DFT results

HSE06 on r²SCAN geometries predicts that an O atom (bonded to 3 In; 3.19 Å from the defect) at interstitial H (charge -1; as a hydroxyl; nearest metals Zn at 2.6 Å, Ga at 2.7 Å, In at 2.7 Å, Zn at 2.8 Å and Ga at 2.8 Å) in InGaZnO4 in the amorphous phase (remark: such values missed their lab check; a learned potential made the glass; metals trap two of the electrons, and in HSE06 such forms are almost never as stable as charge +1) has a quadrupole coupling C_Q of ¹⁷O of 5.69 MHz. HSE06 on r²SCAN geometries predicts that an O atom (neighbours Zn at 2.00 Å (which has 4 O), In at 2.09 Å (5 O), In at 2.20 Å (5 O), In at 2.45 Å (6 O); 2.23 Å from the defect) at an O vacancy (charge +2; the missing O was bonded to 2 In, 1 Ga and 1 Zn; nearest metals Zn at 2.0 Å, In at 2.3 Å, In at 2.4 Å, Ga at 2.5 Å and Ga at 2.7 Å) in a-InGaZnO (In:Ga:Zn = 4:2:3) (remark: such values missed their lab check; a learned potential made the glass) has a quadrupole coupling C_Q of ¹⁷O of 3.10 MHz and a field-gradient asymmetry η of 0.61. LAK on r²SCAN geometries gives an O atom (bonded to 4 In; 3.12 Å from the defect) at an O vacancy holding two H (charge +2; as one H on metal and a hydroxyl; the missing O was bonded to 4 In; nearest metals In at 2.1 Å, In at 2.2 Å, In at 2.3 Å, In at 2.3 Å and In at 3.4 Å) in a-InGaZnO (In:Ga:Zn = 10:1:1) (remark: such values missed their lab check; a learned potential made the glass) a quadrupole coupling C_Q of ¹⁷O of -1.71 MHz. HSE06 on r²SCAN geometries predicts that an O atom (bonded to 1 In and 2 Ga; 3.12 Å from the defect) at interstitial H (charge -1; as a hydroxyl; nearest metals Zn at 2.3 Å, In at 2.5 Å, Ga at 2.6 Å, In at 2.8 Å and In at 3.4 Å) in a-InGaZnO (In:Ga:Zn = 3:2:1) (remark: such values missed their lab check; a learned potential made the glass; it may ionize in a larger cell; metals trap two of the electrons, and in HSE06 such forms are almost never as stable as charge +1) has a quadrupole coupling C_Q of ¹⁷O of 5.90 MHz. r²SCAN gives an O atom (bonded to 1 In and 2 Ga; 2.79 Å from the defect) at an O vacancy holding two H (charge 0; as two H on metals; the missing O was bonded to 1 In and 3 Ga; nearest metals Ga at 2.1 Å, Ga at 2.1 Å, In at 2.3 Å, Ga at 2.8 Å and In at 3.5 Å) in a-In-Ga-O (cation ratio In:Ga = 1:5) (remark: such values missed their lab check; a learned potential made the glass) a quadrupole coupling C_Q of ¹⁷O of 5.59 MHz and a field-gradient asymmetry η of 0.25. LAK on r²SCAN geometries predicts that an O atom (bonded to 1 In, 1 Ga and 1 Zn at 1.79 to 2.11 Å) in amorphous In-Ga-Zn oxide (In:Ga:Zn = 1:1:4) (defect-free, quenched sample 1) (remark: such values missed their lab check; a learned potential made the glass) has a quadrupole coupling C_Q of ¹⁷O of -4.53 MHz. r²SCAN predicts that an O atom (bonded to 1 In, 2 Ga and 1 Zn at 1.93 to 2.16 Å) in amorphous In-Ga-Zn oxide (In:Ga:Zn = 1:3:2) (defect-free, quenched sample 7) (remark: such values missed their lab check; a learned potential made the glass) has a quadrupole coupling C_Q of ¹⁷O of -2.10 MHz and a field-gradient asymmetry η of 0.67. LAK on r²SCAN geometries gives an O atom (bonded to 3 In and 1 Zn; 2.97 Å from the defect) at an O vacancy holding one H (charge +1; as H on metal; the missing O was bonded to 4 In; nearest metals In at 1.9 Å, In at 2.2 Å, In at 2.5 Å, Zn at 2.9 Å and In at 2.9 Å) in amorphous In-Zn oxide (In:Zn = 1:2) (remark: such values missed their lab check; a learned potential made the glass) a quadrupole coupling C_Q of ¹⁷O of 2.45 MHz. r²SCAN gives an O atom (bonded to 2 In and 2 Zn at 1.93 to 2.19 Å) in a-InGaZnO (In:Ga:Zn = 3:1:1) (defect-free, melt-quenched sample 3) (remark: such values missed their lab check; a learned potential made the glass) a quadrupole coupling C_Q of ¹⁷O of -2.39 MHz and a field-gradient asymmetry η of 0.62. r²SCAN predicts that an O atom (bonded to 1 In, 1 Ga and 1 Zn; 2.92 Å from the defect) at an O vacancy holding one H (charge +1; as H on metal; the missing O was bonded to 4 In; nearest metals In at 2.0 Å, In at 2.3 Å, In at 2.5 Å, In at 2.7 Å and In at 3.6 Å) in a-InGaZnO (In:Ga:Zn = 2:1:1) (remark: such values missed their lab check; a learned potential made the glass) has a quadrupole coupling C_Q of ¹⁷O of 2.35 MHz and a field-gradient asymmetry η of 0.65. r²SCAN with semicore states gives an O atom (bonded to 1 Ga and 2 Zn at 1.80 to 1.94 Å) (the lower in coupling of 2 such) in amorphous Ga-Zn oxide (Ga:Zn = 1:2) (defect-free, quenched sample 2) (remark: such values missed their lab check; a learned potential made the glass) a quadrupole coupling C_Q of ¹⁷O of 4.99 MHz. LAK on r²SCAN geometries gives an O atom (bonded to 3 In; 2.73 Å from the defect) at an O vacancy holding two H (charge +2; as one H on metal and a hydroxyl; the missing O was bonded to 3 In; nearest metals In at 1.8 Å, In at 2.2 Å, In at 2.3 Å, In at 3.7 Å and In at 3.7 Å) in a-In-Ga-O (cation ratio In:Ga = 3:1) (remark: such values missed their lab check; a learned potential made the glass) a quadrupole coupling C_Q of ¹⁷O of 5.66 MHz. HSE06 on r²SCAN geometries predicts that an O atom (bonded to 2 In, 1 Ga and 1 Zn; 3.89 Å from the defect) at interstitial H (charge +1; as a hydroxyl; nearest metals Ga at 2.4 Å, In at 2.6 Å, In at 2.7 Å, In at 2.8 Å and In at 3.1 Å) in amorphous In-Ga-Zn oxide (In:Ga:Zn = 2:1:3) (remark: such values missed their lab check; a learned potential made the glass) has a quadrupole coupling C_Q of ¹⁷O of -3.00 MHz. r²SCAN with semicore states predicts that an O atom (bonded to 2 In and 1 Ga at 1.90 to 2.14 Å) in a-InGaZnO (In:Ga:Zn = 2:2:1) (defect-free, melt-quenched sample 8) (remark: such values missed their lab check; a learned potential made the glass) has a quadrupole coupling C_Q of ¹⁷O of 6.17 MHz. LAK on r²SCAN geometries gives an O atom (neighbours Ga at 1.88 Å (which has 4 O), Ga at 1.88 Å (4 O), Ga at 1.97 Å (4 O); 2.52 Å from the defect) at an O vacancy holding one H (charge +1; as H on metal; the missing O was bonded to 3 Ga; nearest metals Ga at 1.7 Å, Ga at 1.9 Å, Ga at 2.5 Å, Ga at 3.1 Å and Ga at 3.5 Å) in Ga2O3 in the amorphous phase (remark: such values missed their lab check; a learned potential made the glass) a quadrupole coupling C_Q of ¹⁷O of 6.57 MHz and a field-gradient asymmetry η of 0.25.